| compound | space group | method | remark | ΔH_mix relative to Cd4STe3 (P-43m) and Zn4STe3 (P-43m) [meV atom⁻¹] |
|---|---|---|---|---|
| rhombohedral CdZn3STe3 | R3m | PBE0 | doubtful: it includes the strain energy of another functional's geometry | 10.21 |